DFT results

two-atom system of uncharged Ti and Ga in free space, b = 0 trajectory on the lowest electronic state found, as a function of relative translational energy
functional: scalar-relativistic LDA
remark: not checked against measurements
r_min(E = 1 eV): 1.802 angstrom
r_min(E = 3 eV): 1.687 angstrom
r_min(E = 10 eV): 1.480 angstrom
r_min(E = 30 eV): 1.247 angstrom
r_min(E = 100 eV): 0.982 angstrom
r_min(E = 300 eV): 0.740 angstrom

an isolated pair of neutral Ga and Te atoms, lowest electronic state found, head-on collision, by centre-of-mass energy
functional: scalar-relativistic Hartree-Fock
remark: not checked against measurements
r_min(E = 1000 eV): 0.650 angstrom
r_min(E = 3000 eV): 0.4628 angstrom

an isolated pair of neutral Al and Se atoms, lowest electronic state found, head-on collision, by centre-of-mass energy
functional: scalar-relativistic MP2
remark: not checked against measurements
r_min(E = 1 eV): 1.649 angstrom
r_min(E = 3 eV): 1.586 angstrom
r_min(E = 10 eV): 1.440 angstrom
r_min(E = 30 eV): 1.223 angstrom
r_min(E = 100 eV): 0.930 angstrom
r_min(E = 300 eV): 0.700 angstrom

an isolated pair of neutral N and Rh atoms, lowest electronic state found, head-on collision, by centre-of-mass energy
functional: scalar-relativistic PBE0
remark: not checked against measurements
r_min(E = 1000 eV): 0.4266 angstrom
r_min(E = 3000 eV): 0.2772 angstrom

an isolated pair of neutral Co and Au atoms, lowest electronic state found, head-on collision, by centre-of-mass energy
functional: scalar-relativistic ωB97M-V
remark: not checked against measurements
r_min(E = 1 eV): 1.893 angstrom
r_min(E = 3 eV): 1.794 angstrom
r_min(E = 10 eV): 1.604 angstrom
r_min(E = 30 eV): 1.375 angstrom
r_min(E = 100 eV): 1.105 angstrom
r_min(E = 300 eV): 0.873 angstrom

an isolated pair of neutral He and Ba atoms, lowest electronic state found, head-on collision, by centre-of-mass energy
functional: scalar-relativistic MP2
remark: not checked against measurements
r_min(E = 1 eV): 2.105 angstrom
r_min(E = 3 eV): 1.733 angstrom
r_min(E = 10 eV): 1.363 angstrom
r_min(E = 30 eV): 1.026 angstrom
r_min(E = 100 eV): 0.720 angstrom
r_min(E = 300 eV): 0.489 angstrom

an isolated pair of neutral Mo and W atoms, lowest electronic state found, head-on collision, by centre-of-mass energy
functional: scalar-relativistic CCSD(T)
remark: not checked against measurements; lacks spin-orbit coupling, which matters here; less sure, as one determinant describes the pair poorly
r_min(E = 3 eV): 1.586 angstrom
r_min(E = 10 eV): 1.496 angstrom
r_min(E = 30 eV): 1.352 angstrom

two-atom system of uncharged Zn and Hf in free space, b = 0 trajectory on the lowest electronic state found, as a function of relative translational energy
functional: scalar-relativistic PBE0
remark: not checked against measurements; lacks spin-orbit coupling, which matters here
r_min(E = 1 eV): 2.168 angstrom
r_min(E = 3 eV): 1.960 angstrom
r_min(E = 10 eV): 1.659 angstrom
r_min(E = 30 eV): 1.376 angstrom
r_min(E = 100 eV): 1.097 angstrom

two-atom system of uncharged Br and Ba in free space, b = 0 trajectory on the lowest electronic state found, as a function of relative translational energy
functional: scalar-relativistic MP2
remark: not checked against measurements
r_min(E = 1 eV): 2.109 angstrom
r_min(E = 3 eV): 2.026 angstrom
r_min(E = 10 eV): 1.838 angstrom
r_min(E = 30 eV): 1.580 angstrom
r_min(E = 100 eV): 1.249 angstrom
r_min(E = 300 eV): 0.953 angstrom

an isolated pair of neutral H and Bi atoms, lowest electronic state found, head-on collision, by centre-of-mass energy
functional: scalar-relativistic CCSD(T)
remark: not checked against measurements
r_min(E = 300 eV): 0.3904 angstrom
r_min(E = 1000 eV): 0.232 angstrom
r_min(E = 3000 eV): 0.1348 angstrom

two-atom system of uncharged Se and Hf in free space, b = 0 trajectory on the lowest electronic state found, as a function of relative translational energy
functional: scalar-relativistic LDA
remark: not checked against measurements; lacks spin-orbit coupling, which matters here
r_min(E = 1 eV): 1.729 angstrom
r_min(E = 3 eV): 1.686 angstrom
r_min(E = 10 eV): 1.576 angstrom
r_min(E = 30 eV): 1.399 angstrom
r_min(E = 100 eV): 1.137 angstrom

two-atom system of uncharged Te and Tl in free space, b = 0 trajectory on the lowest electronic state found, as a function of relative translational energy
functional: scalar-relativistic MP2
remark: not checked against measurements
r_min(E = 300 eV): 1.044 angstrom

two-atom system of uncharged C and Ba in free space, b = 0 trajectory on the lowest electronic state found, as a function of relative translational energy
functional: scalar-relativistic MP2
remark: not checked against measurements
r_min(E = 1000 eV): 0.4404 angstrom
r_min(E = 3000 eV): 0.2795 angstrom

an isolated pair of neutral F and Cd atoms, lowest electronic state found, head-on collision, by centre-of-mass energy
functional: scalar-relativistic r2SCAN
remark: not checked against measurements
r_min(E = 1000 eV): 0.4766 angstrom
r_min(E = 3000 eV): 0.3103 angstrom

two-atom system of uncharged Ge and Rb in free space, b = 0 trajectory on the lowest electronic state found, as a function of relative translational energy
functional: scalar-relativistic MP2
remark: not checked against measurements
r_min(E = 1 eV): 2.279 angstrom
r_min(E = 3 eV): 2.058 angstrom
r_min(E = 10 eV): 1.713 angstrom
r_min(E = 30 eV): 1.410 angstrom
r_min(E = 100 eV): 1.094 angstrom
r_min(E = 300 eV): 0.833 angstrom

two-atom system of uncharged O and W in free space, b = 0 trajectory on the lowest electronic state found, as a function of relative translational energy
functional: scalar-relativistic Hartree-Fock
remark: not checked against measurements; lacks spin-orbit coupling, which matters here
r_min(E = 1 eV): 1.403 angstrom
r_min(E = 3 eV): 1.349 angstrom
r_min(E = 10 eV): 1.236 angstrom
r_min(E = 30 eV): 1.079 angstrom
r_min(E = 100 eV): 0.870 angstrom